r²SCAN run on Y4AsS3 (space group I4/mmm) finished: elastic shear modulus = 55 GPa, Young's modulus E = 137 GPa
r²SCAN run on ThGe2 (space group Cmmm) finished: elastic shear modulus = 55 GPa, Young's modulus E = 137 GPa
r²SCAN run on SrLa4Si3O13 (space group P-3) finished: elastic shear modulus = 56 GPa, Young's modulus E = 146 GPa
r²SCAN run on Cr2Rh3 (space group I4/mmm) finished: elastic shear modulus = 118 GPa, Young's modulus E = 296 GPa
r2SCAN+rVV10 run on Pt6Si5 (space group P21/m) finished: elastic shear modulus = 80 GPa, Young's modulus E = 213 GPa
r²SCAN run on GaSi64 (space group P-43m) finished: elastic shear modulus = 55 GPa, Young's modulus E = 139 GPa
r²SCAN run on YIrGe2 (space group Immm) finished: elastic shear modulus = 61 GPa, Young's modulus E = 158 GPa
r2SCAN+rVV10 run on Sc2TcAg (space group P4/mmm) finished: elastic shear modulus = 37 GPa, Young's modulus E = 100 GPa
r²SCAN run on Ba3Al2Si2 (space group Immm) finished: elastic shear modulus = 23 GPa, Young's modulus E = 57 GPa
r2SCAN+rVV10 run on Cu2BeGeTe4 (space group I-4) finished: elastic shear modulus = 31 GPa, Young's modulus E = 80 GPa
GGA-PBEsol run on Nb14S5 (space group Pnma) finished: elastic shear modulus = 92 GPa, Young's modulus E = 239 GPa
r²SCAN run on CaGeN2 (space group I-42d) finished: elastic shear modulus = 55 GPa, Young's modulus E = 143 GPa
r²SCAN run on AlB2-type ZrB2 (space group P6/mmm) finished: elastic shear modulus = 238 GPa, Young's modulus E = 538 GPa; vs experiment: shear modulus = 220 GPa (ceramic, >95% dense), Young's modulus = 489 GPa
r²SCAN run on cementite-type Pd3P finished: elastic shear modulus = 36 GPa, Young's modulus E = 101 GPa
r2SCAN+rVV10 run on Dy3Sb2Se (space group Immm) finished: elastic shear modulus = 46 GPa, Young's modulus E = 115 GPa
r²SCAN run on Sc2Ir2O7 (space group Fd-3m) finished: elastic shear modulus = 98 GPa, Young's modulus E = 258 GPa
r²SCAN run on ErCoSn (space group Pnma) finished: elastic shear modulus = 52 GPa, Young's modulus E = 127 GPa
r2SCAN+rVV10 run on Ag3Bi8S13 (space group C2/m) finished: elastic shear modulus = 19 GPa, Young's modulus E = 52 GPa
r2SCAN+rVV10 run on InAlSb2 (space group P-4m2) finished: elastic shear modulus = 27 GPa, Young's modulus E = 68 GPa
r2SCAN+rVV10 run on Sc2AsS (space group R-3m) finished: elastic shear modulus = 67 GPa, Young's modulus E = 165 GPa
r²SCAN run on SrGe2 (space group P-3m1) finished: elastic shear modulus = 33 GPa, Young's modulus E = 81 GPa
r²SCAN run on ErY3Ti4Si2O18 (space group P21) finished: elastic shear modulus = 76 GPa, Young's modulus E = 196 GPa
r²SCAN run on Hf2Ta2C3 (space group R-3m) finished: elastic shear modulus = 182 GPa, Young's modulus E = 441 GPa
r2SCAN+rVV10 run on Y5GeTe4 (space group I4/m) finished: elastic shear modulus = 37 GPa, Young's modulus E = 93 GPa
r²SCAN run on Th3Rh7Be2 (space group R-3m) finished: elastic shear modulus = 38 GPa, Young's modulus E = 107 GPa
r²SCAN run on IrCu3 (space group Pnma) finished: elastic shear modulus = 70 GPa, Young's modulus E = 187 GPa
r2SCAN+rVV10 run on SrCu (space group Pm-3m) finished: elastic shear modulus = 18 GPa, Young's modulus E = 46 GPa
r2SCAN+rVV10 run on Sr8AuBi5 (space group I-4) finished: elastic shear modulus = 18 GPa, Young's modulus E = 46 GPa
r2SCAN+rVV10 run on BiNiSe (space group P213) finished: elastic shear modulus = 49 GPa, Young's modulus E = 125 GPa
r2SCAN+rVV10 run on Sr2OF2 (space group P42/mcm) finished: elastic shear modulus = 16 GPa, Young's modulus E = 43 GPa
r2SCAN+rVV10 run on CsHg2 (space group Imma) finished: elastic shear modulus = 6 GPa, Young's modulus E = 16 GPa
r²SCAN run on kagome iron monostannide (space group P6/mmm) finished: elastic shear modulus = 53 GPa, Young's modulus E = 134 GPa